{"compound": "the gas-phase dissociative electron attachment e⁻ + WH2F4 → WHF4⁻ + H", "method": "ωB97M-V//ωB97X-D3(BJ)", "remark": "not checked against measurements", "thermochemical onset at 0 K [eV]": -0.36}
{"compound": "amorphous mixed oxide of indium, gallium and zinc in the atomic proportions 1:4:1", "system": "O atom (bonded to 1 In and 2 Ga; 3.39 Å from the defect) at interstitial H (charge +1; as a hydroxyl; nearest metals Ga at 2.4 Å, Ga at 2.5 Å, Ga at 2.6 Å, Ga at 2.6 Å and In at 2.7 Å)", "method": "DFT (r2SCAN)", "remark": "such values missed their lab check; a learned potential made the glass; the sign means little, as η is near 1", "¹⁷O C_Q [MHz]": 4.32, "electric-field-gradient (EFG) asymmetry η": 0.98}
{"compound": "reaction 4/3 RuOF4(g) + 2/3 Si2H6(g) → Ru(s) + 1/3 RuO4(g) + 4/3 SiF4(g) + 2 H2(g)", "method": "rev-vdW-DF2", "remark": "this method missed its lab check, putting depositions too far uphill", "reaction energy (electronic) [eV]": -11.10, "reaction free energy ΔG(T = 200 °C, pi = 1 bar for each gas) [eV]": -11.84, "reaction free energy ΔG(T = 300 °C, pi = 1 bar for each gas) [eV]": -11.97, "reaction free energy ΔG(T = 400 °C, pi = 1 bar for each gas) [eV]": -12.12}
{"compound": "CuAu-I AlGaAs2", "system": "Cu substitutional on Al (Cu_{Al}), ordered phase of the alloy", "method": "DFT (r2SCAN)", "remark": "the spin is unsure", "unpaired-spin count for q = 0": 2, "unpaired-spin count for q = -1": 1, "unpaired-spin count for q = -2": 0.0, "on-site magnetic moment of Cu in the 0 charge state, integrated over the PAW sphere [μB]": 0.32}
{"compound": "Bi2Pt3S2", "space_group": "I2_13", "system": "geometry optimized at the r²SCAN level", "method": "r2SCAN + spin-orbit coupling", "ballistic conductance per unit area across the (001) plane [×10¹⁵ S/m²]": 0.186, "ballistic conductance per unit area across the (110) plane [×10¹⁵ S/m²]": 0.182, "ballistic conductance per unit area across the (111) plane [×10¹⁵ S/m²]": 0.185}
{"compound": "amorphous SiO2 with 4.1 OH per nm²", "system": "reaction [C7H17NO2Si]H* + MoCl5 → [C7H17NO2Si]MoCl4* + HCl at a full inhibitor layer of (3-aminopropyl)triethoxysilane (bound by APTES + H* → SiC7H18NO2* + C2H6O; 1.4 per nm²), less one molecule per cell,, 1.45 nm² cell", "method": "rev-vdW-DF2//r2SCAN+rVV10", "remark": "not checked against measurements; an unconfirmed saddle; one patch of a glass that a learned potential made; the slab has a lower form", "TS energy relative to separated reactants [eV]": 0.19, "ETS − EIS, with the adsorbed state as initial state (IS) [eV]": 1.45}
{"compound": "hydroxylated monoclinic HfO2(-111) slab carrying 2.3 terminal OH groups, 2.3 bridging OH groups and 2.3 H2O molecules per square nanometer of surface", "system": "surface Hf atom (bonded to 7 O; 2.6 Å below the surface's top heavy atom; one of 9 alike)", "method": "r2SCAN ΔSCF on r2SCAN+rVV10 geometries", "remark": "its lab check passed, but had no case like this; less sure for a transition metal in a compound", "ΔBE(Hf 4f7/2) vs. the substrate peak [eV]": 0.19, "Hf 4f7/2 initial-state shift vs. the substrate line [eV]": 0.09, "core-hole screening contribution to the Hf 4f7/2 BE shift relative to the substrate signal [eV]": 0.10}
{"compound": "c-BN", "system": "interstitial Li atom (Li_{i}), defect charge of +1", "method": "DFT (PBEsol)", "Li self-force constant (same in all directions) [eV/Å²]": 28.3}
{"compound": "the reaction AlHI* → AlH* + I* on Al/Co-terminated CoAl(110)", "method": "RPBE//rev-vdW-DF2", "activation energy (Ea) relative to the adsorbed reactant state [eV]": 0.81}
{"compound": "amorphous In-Ga-Zn oxide (In:Ga:Zn = 2:1:2)", "system": "Zn atom (bonded to 4 O; 2.25 Å from the defect) at an O vacancy holding one H (charge -1; as H on metal; the missing O was bonded to 3 In and 1 Ga; nearest metals Ga at 1.6 Å, In at 2.2 Å, In at 2.4 Å, In at 2.5 Å and Ga at 3.4 Å)", "method": "LAK on r2SCAN geometries", "remark": "such values missed their lab check; a learned potential made the glass; the structure isn't a minimum in HSE06; it may ionize in a larger cell; metals trap two of the electrons, and in HSE06 such forms are almost never as stable as charge +1", "⁶⁷Zn quadrupole coupling constant (C_Q) [MHz]": 29.7}
{"compound": "reduced-density amorphous InGaZnO4 (ρ = 5.53 g cm⁻³)", "system": "Ga atom (bonded to 4 O at 1.79 to 1.89 Å), pristine structure from quench run 5", "method": "r2SCAN with semicore states", "remark": "such values missed their lab check; a learned potential made the glass", "⁷¹Ga NMR quadrupolar coupling parameter C_Q [MHz]": -20.1}
{"compound": "thermally activated (plasma-free) ALD of Mo3Si on Mo3Si(110) with Si termination, half-cycles in the order MoOCl4, SiH3Cl", "system": "doses: 10 Pa for 2 s then 100 Pa for 10 s, with 5 s purges", "method": "a mean-field microkinetic model on r2SCAN+rVV10//rev-vdW-DF2 (worse than guessing on published processes)", "remark": "this model missed its lab check; some by-products' volatility is assumed; saturation is unsure, as dense layers rebuild the surface; no growth of Mo3Si, with solid SiO2 favoured; that may be false, as this functional puts deposition too far uphill", "net Mo atom uptake per ALD cycle at 400 °C [atoms/nm²]": 0.00, "net Si atom uptake per ALD cycle at 400 °C [atoms/nm²]": 0.00}
{"compound": "O-covered fcc Al(111), 3.6 O atoms nm⁻², random deposition followed by annealing", "system": "configurational average (2 samples), supercell area A = 111 Å²", "method": "LAK + Boltzmann transport", "remark": "the same calculation in r2SCAN missed its lab check; the samples are probably one ordered structure", "1 − p, with p the Fuchs specularity parameter (0 for specular reflection)": 0.881, "thickness-normalized surface resistivity contribution, Δρ·t per surface, thick film [μΩ cm nm]": 8.52}
{"compound": "α-Al2O3", "space_group": "R-3c", "system": "Ge on Al's site next to a vacancy of O, charge -2, spin 1/2, about C1 symmetry, nucleus: Ge with 2 O at 2.13 to 2.41 Å and 2 Al at 2.34 to 2.36 Å, part of the defect and with the most spin", "method": "hybrid DFT (HSE06)", "remark": "the isotropic part lacks core polarization", "a_iso(⁷³Ge) [MHz]": -421, "anisotropic ⁷³Ge hyperfine coupling constant b (A∥ = a + 2b) [MHz]": -27.5}
{"compound": "reaction HCl* + O* → OH* + Cl* on Al-terminated γ-TiAl(110)", "method": "harmonic transition-state theory on rev-vdW-DF2", "remark": "this method missed its lab check on barriers", "log10 of the forward rate constant in site⁻¹ s⁻¹ at 200 °C and unit coverages": 11.0, "log10 of the forward rate constant in site⁻¹ s⁻¹ at 300 °C and unit coverages": 11.1, "log10 of the forward rate constant in site⁻¹ s⁻¹ at 400 °C and unit coverages": 11.2}
{"compound": "the gas-phase ion-pair formation e⁻ + SnCl3(dmae) → SnCl2(dmae)⁺ + Cl⁻ + e⁻", "system": "dmae: 2-dimethylaminoethoxo", "method": "PBE0-D3(BJ)//ωB97X-D3(BJ)", "remark": "not checked against measurements", "thermochemical onset at 0 K [eV]": 6.52}